DFT results

Task: estimate the PBEsol on r2SCAN+rVV10 geometries result for CaHfO3 crystallized in a perovskite lattice ((001) film at -1% biaxial strain, space group P21/m, pseudocubic axes a ≤ b) (remark: not checked against measurements).
Answer: ⟨Z*_aa⟩ of Ca 2.44 e, mean Born effective charge Z*_bb of Ca 2.35 e, average Born effective charge of Ca along the c axis 2.46 e, ⟨Z*_aa⟩ of Hf 5.65 e, mean Born effective charge Z*_bb of Hf 5.56 e and average Born effective charge of Hf along the c axis 5.60 e

Task: estimate the PBEsol on r2SCAN+rVV10 geometries result for CaTiO3 crystallized in a perovskite lattice (stress-free, space group Pnma, pseudocubic axes a ≤ b ≤ c) (remark: not checked against measurements).
Answer: ⟨Z*_aa⟩ of Ca 2.41 e, mean Born effective charge Z*_bb of Ca 2.45 e, average Born effective charge of Ca along the c axis 2.45 e, ⟨Z*_aa⟩ of Ti 7.02 e, mean Born effective charge Z*_bb of Ti 6.99 e and average Born effective charge of Ti along the c axis 6.99 e